{"formula": "NiAuCu2In8", "sg": "No. 139", "xc": "r2SCAN meta-GGA", "remark": "doubtful", "density of states N(E) averaged over approximately E_F ± 0.4 eV [states/eV per atom]": 0.368}
{"formula": "Ti8V3CrIr4", "sg": "No. 221", "xc": "r2SCAN meta-GGA", "density of states N(E) averaged over approximately E_F ± 0.4 eV [states/eV per atom]": 0.607, "degree of spin polarisation around E_F [%]": -68.50, "maximum site-projected spin moment [μ_B]": 1.984}
{"formula": "WTaRe2Te8", "sg": "No. 44", "xc": "r2SCAN meta-GGA", "remark": "doubtful: the average over energy may be far from the value at the Fermi level itself, and can even change the other way", "density of states N(E) averaged over approximately E_F ± 0.4 eV [states/eV per atom]": 0.534}
{"formula": "Ti6C2O", "sg": "No. 136", "xc": "r2SCAN+rVV10", "density of states N(E) averaged over approximately E_F ± 0.4 eV [states/eV per atom]": 0.521}
{"formula": "FeCoRuGe", "sg": "P3m1", "case": "P3m1 order with 67% unlike pairs", "xc": "HISS", "density of states N(E) averaged over approximately E_F ± 0.4 eV [states/eV per atom]": 0.181, "degree of spin polarisation around E_F [%]": 65.86, "maximum site-projected spin moment [μ_B]": 3.445}
{"formula": "GaAl5N5Sb", "sg": "P3m1", "xc": "HSE12s", "density of states N(E) averaged over approximately E_F ± 0.4 eV [states/eV per atom]": 0.075}
{"formula": "BaCa2Zn11", "sg": "No. 71", "xc": "HSE06 hybrid DFT", "density of states N(E) averaged over approximately E_F ± 0.4 eV [states/eV per atom]": 0.300}
{"formula": "TiTa2NbS8", "sg": "No. 10", "case": "under +1.8% shear between [100] and [001]", "xc": "r2SCAN+D3(BJ)", "density of states N(E) averaged over approximately E_F ± 0.4 eV [states/eV per atom]": 0.471, "strain-induced change in total energy [meV/atom]": 0.344, "shearing stress [GPa]": 0.303}
{"formula": "CuZrF6", "sg": "No. 13", "xc": "DFT (PBEsol)", "density of states N(E) averaged over approximately E_F ± 0.4 eV [states/eV per atom]": 0.282, "degree of spin polarisation around E_F [%]": -81.23, "maximum site-projected spin moment [μ_B]": 0.758, "configurational energy (P-1 ordering taken as zero) [meV/atom]": 43.16}
{"formula": "C12H16Cl2AuN4O2", "sg": "P-1", "case": "+1.6% biaxial strain in the (001) plane", "xc": "r2SCAN+D3(BJ)", "remark": "doubtful: the average over energy may be far from the value at the Fermi level itself, and can even change the other way", "density of states N(E) averaged over approximately E_F ± 0.4 eV [states/eV per atom]": 0.074}
{"formula": "NpH3", "sg": "No. 164", "case": "+2.4% biaxial strain parallel to (0001)", "xc": "AM05+SOC", "density of states N(E) averaged over approximately E_F ± 0.4 eV [states/eV per atom]": 1.098, "maximum site-projected spin moment [μ_B]": 3.125, "largest orbital moment magnitude on any atom [μ_B]": 3.179}
{"formula": "Al3B5N5As3", "sg": "No. 156", "case": "in the unit cell of Al3B5N5P3", "xc": "rev-vdW-DF2", "density of states N(E) averaged over approximately E_F ± 0.4 eV [states/eV per atom]": 0.316}
{"formula": "VMo3S7Te", "sg": "No. 156", "case": "in the unit cell of TaMo3S7Te", "xc": "r2SCAN+D3(BJ)", "density of states N(E) averaged over approximately E_F ± 0.4 eV [states/eV per atom]": 0.158, "degree of spin polarisation around E_F [%]": -28.93, "maximum site-projected spin moment [μ_B]": 0.999}
{"formula": "Ag5SbO4Se", "sg": "No. 129", "xc": "DFT-LDA", "density of states N(E) averaged over approximately E_F ± 0.4 eV [states/eV per atom]": 0.129}
{"formula": "MnAlGe", "sg": "No. 59", "case": "spiral magnetic structure, 90° turn angle", "xc": "DFT (PBEsol)", "density of states N(E) averaged over approximately E_F ± 0.4 eV [states/eV per atom]": 0.684, "maximum site-projected spin moment [μ_B]": 1.745, "energy difference ΔE with respect to the FM-initialised solution [meV per Mn atom]": 107.6, "experiment": "MnAlGe (Cu2Sb type, P4/nmm): ordered moment 1.7 μB (for Mn, M(I) site)"}
{"formula": "VSn4S8Se2", "sg": "No. 156", "xc": "r2SCAN meta-GGA", "density of states N(E) averaged over approximately E_F ± 0.4 eV [states/eV per atom]": 0.183, "degree of spin polarisation around E_F [%]": 67.38, "maximum site-projected spin moment [μ_B]": 1.424}